First-principles data

crystal, symmetry, functional, theoretical band gap [eV]
ScHfNi4Si2, Amm2, LDA, 0.00